DFT results

[rev-vdW-DF2] OH-saturated 4H-SiC(0001), each outermost Si carrying one OH, ordered monolayer of the aminosilane C8H21NSi (O-H* + R-SiMe2(NMe2) → O-SiMe2R* + HNMe2, R = butyl), 2.04 molecules per nm², 1 per cell (remark: this kind of calculation missed its lab check; on the hexagonally stacked one of this polytype's two terraces): monolayer thickness (from the uncoated surface's top atom to the molecules', not counting H) = 5.9 Å
[rev-vdW-DF2] bare tetragonal SrTiO3(001), SrO-ended, ordered monolayer of the sulfonic acid C6H6O3S (R-SO3H → RSO3* + H*, R = phenyl, H* on a surface anion), 2.2 molecules per nm², 2 per cell (remark: this kind of calculation missed its lab check): monolayer thickness (from the uncoated surface's top atom to the molecules', not counting H) = 5.7 Å
[rev-vdW-DF2] (111) face of bare rhodium, ordered monolayer of the thiol C6H5F9S (R-SH → RS* + ½ H2, R = 1H,1H,2H,2H-perfluorohexyl), 2.68 molecules per nm², 1 per cell (remark: this kind of calculation missed its lab check): monolayer thickness (from the uncoated surface's top atom to the molecules', not counting H) = 7.7 Å
[rev-vdW-DF2] clean rutile GeO₂(110) slab, ordered monolayer of the phosphonic acid C4H11O3P (R-PO(OH)2 → RPO3H* + H*, R = butyl, H* on a surface anion), 2.8 molecules per nm², 1 per cell (remark: this kind of calculation missed its lab check; sensitive to the slab's thickness): monolayer thickness (from the uncoated surface's top atom to the molecules', not counting H) = 4.1 Å
[rev-vdW-DF2] bare TiN(100), ordered monolayer of the phosphonic acid C6H2F5O3P (R-PO(OH)2 → RPO3H* + ½ H2, R = pentafluorophenyl), 2.8 molecules per nm², 1 per cell (remark: this kind of calculation missed its lab check): monolayer thickness (from the uncoated surface's top atom to the molecules', not counting H) = 7.3 Å
[rev-vdW-DF2] (0001) face of bare titanium, ordered monolayer of the phosphonic acid C12H27O3P (R-PO(OH)2 → RPO3H* + ½ H2, R = dodecyl), 3.85 molecules per nm², 2 per cell (remark: this kind of calculation missed its lab check; r2SCAN+rVV10's magnetism here may be an artefact; a packing that reacted further is lower, so the layer may not last; without spin, though the layer may be magnetic): monolayer thickness (from the uncoated surface's top atom to the molecules', not counting H) = 13.6 Å
[rev-vdW-DF2] clean rutile SnO₂(110) slab, ordered monolayer of the carboxylic acid C13H10O2 (R-COOH → RCOO* + H*, R = biphenyl-4-yl, H* on a surface anion), 4.66 molecules per nm², 2 per cell (remark: this kind of calculation missed its lab check; sensitive to the slab's thickness; not every molecule is bonded to the surface; protons moved, so the layer isn't quite the equation's product): monolayer thickness (from the uncoated surface's top atom to the molecules', not counting H) = 10.7 Å
[rev-vdW-DF2] hydroxylated monoclinic ZrO₂(1̄11) with 4.5 bridging OH per nm², ordered monolayer of the aminosilane C14H16F17NSi (O-H* + R-SiMe2(NMe2) → O-SiMe2R* + HNMe2, R = 1H,1H,2H,2H-perfluorodecyl), 2.25 molecules per nm², 1 per cell (remark: this kind of calculation missed its lab check): monolayer thickness (from the uncoated surface's top atom to the molecules', not counting H) = 11.3 Å
[rev-vdW-DF2] α-quartz SiO2(0001) with 9.7 geminal silanols per nm², ordered monolayer of the aminosilane C10H12F5NSi (O-H* + R-SiMe2(NMe2) → O-SiMe2R* + HNMe2, R = pentafluorophenyl), 1.95 molecules per nm², 2 per cell (remark: this kind of calculation missed its lab check): monolayer thickness (from the uncoated surface's top atom to the molecules', not counting H) = 6.3 Å
[rev-vdW-DF2] bare Ni(111), ordered monolayer of the phosphonic acid C12H24F3O3P (R-PO(OH)2 → RPO3H* + ½ H2, R = 12,12,12-trifluorododecyl), 3.85 molecules per nm², 1 per cell (remark: this kind of calculation missed its lab check): monolayer thickness (from the uncoated surface's top atom to the molecules', not counting H) = 14.0 Å
[rev-vdW-DF2] (111) face of bare aluminum, ordered monolayer of the phosphonic acid C11H25O3P (R-PO(OH)2 → RPO3H* + ½ H2, R = undecyl), 4.15 molecules per nm², 2 per cell (remark: this kind of calculation missed its lab check): monolayer thickness (from the uncoated surface's top atom to the molecules', not counting H) = 13.9 Å
[rev-vdW-DF2] clean NiAl(110) surface, ordered monolayer of the phosphonic acid C18H39O3P (R-PO(OH)2 → RPO3* + H2, R = octadecyl), 4.33 molecules per nm², 1 per cell (remark: this kind of calculation missed its lab check): monolayer thickness (from the uncoated surface's top atom to the molecules', not counting H) = 20.1 Å
[rev-vdW-DF2] (111) face of bare gold, ordered monolayer of the sulfonic acid C18H38O3S (R-SO3H → RSO3* + ½ H2, R = octadecyl), 3.92 molecules per nm², 2 per cell (remark: this kind of calculation missed its lab check; without the herringbone reconstruction): monolayer thickness (from the uncoated surface's top atom to the molecules', not counting H) = 18.9 Å
[rev-vdW-DF2] bare GaN(10-10), ordered monolayer of the phosphonic acid C12H27O3P (R-PO(OH)2 → RPO3H* + H*, R = dodecyl, H* on a surface anion), 4.06 molecules per nm², 2 per cell (remark: this kind of calculation missed its lab check; protons moved, so the layer isn't quite the equation's product): monolayer thickness (from the uncoated surface's top atom to the molecules', not counting H) = 14.3 Å
[rev-vdW-DF2] (111) face of bare platinum, ordered monolayer of the thiol C6H5F9S (R-SH → RS* + ½ H2, R = 1H,1H,2H,2H-perfluorohexyl), 3.75 molecules per nm², 1 per cell (remark: this kind of calculation missed its lab check): monolayer thickness (from the uncoated surface's top atom to the molecules', not counting H) = 9.2 Å
[rev-vdW-DF2] bare WC(0001), ending in W, ordered monolayer of the thiol C12H26S (R-SH → RS* + ½ H2, R = dodecyl), 3.9 molecules per nm², 2 per cell (remark: this kind of calculation missed its lab check): monolayer thickness (from the uncoated surface's top atom to the molecules', not counting H) = 12.9 Å
[rev-vdW-DF2] clean AlN(101̄0) surface, ordered monolayer of the sulfonic acid C4H10O3S (R-SO3H → RSO3* + H*, R = butyl, H* on a surface anion), 3.24 molecules per nm², 1 per cell (remark: this kind of calculation missed its lab check): monolayer thickness (from the uncoated surface's top atom to the molecules', not counting H) = 5.5 Å
[rev-vdW-DF2] bare Ru(0001), ordered monolayer of the phosphonic acid C12H27O3P (R-PO(OH)2 → RPO3H* + ½ H2, R = dodecyl), 3.97 molecules per nm², 1 per cell (remark: this kind of calculation missed its lab check): monolayer thickness (from the uncoated surface's top atom to the molecules', not counting H) = 14.0 Å
[rev-vdW-DF2] bare rutile TiO2(110), ordered monolayer of the carboxylic acid C12H25NO2 (R-COOH → RCOO* + H*, R = 11-aminoundecyl, H* on a surface anion), 5.23 molecules per nm², 2 per cell (remark: this kind of calculation missed its lab check; sensitive to the slab's thickness; not every molecule is bonded to the surface; protons moved, so the layer isn't quite the equation's product): monolayer thickness (from the uncoated surface's top atom to the molecules', not counting H) = 15.6 Å
[rev-vdW-DF2] clean MgO(100) surface, ordered monolayer of the alcohol C18H38O (R-OH → RO* + H*, R = octadecyl, H* on a surface anion), 4.55 molecules per nm², 2 per cell (remark: this kind of calculation missed its lab check; protons moved, so the layer isn't quite the equation's product): monolayer thickness (from the uncoated surface's top atom to the molecules', not counting H) = 20.0 Å
[rev-vdW-DF2] bare RuAl(110), ordered monolayer of the carboxylic acid C7HF5O2 (R-COOH → RCOO* + ½ H2, R = pentafluorophenyl), 2.66 molecules per nm², 1 per cell (remark: this kind of calculation missed its lab check; r2SCAN+rVV10's magnetism here may be an artefact): monolayer thickness (from the uncoated surface's top atom to the molecules', not counting H) = 8.4 Å
[rev-vdW-DF2] adsorbate-free β-phase Mo₂N(001), ordered monolayer of the carboxylic acid C13H26O2 (R-COOH → RCOO* + ½ H2, R = dodecyl), 5.54 molecules per nm², 1 per cell (remark: this kind of calculation missed its lab check; r2SCAN+rVV10's magnetism here may be an artefact): monolayer thickness (from the uncoated surface's top atom to the molecules', not counting H) = 16.6 Å
[rev-vdW-DF2] clean TiC(100) surface, ordered monolayer of the thiol C4H10S (R-SH → RS* + ½ H2, R = butyl), 3.57 molecules per nm², 1 per cell (remark: this kind of calculation missed its lab check): monolayer thickness (from the uncoated surface's top atom to the molecules', not counting H) = 4.4 Å
[rev-vdW-DF2] (110) face of bare copper, ordered monolayer of the amine C18H39N (R-NH2 → RNH2*, R = octadecyl), 5.58 molecules per nm², 1 per cell (remark: this kind of calculation missed its lab check): monolayer thickness (from the uncoated surface's top atom to the molecules', not counting H) = 23.6 Å